GGA-PBEsol run on Ta3PdNi2 (P4/mmm) finished: ΔHf = -0.23 eV per atom
LDA run on PdHgIn4 (P4/mmm) finished: ΔHf = -0.32 eV per atom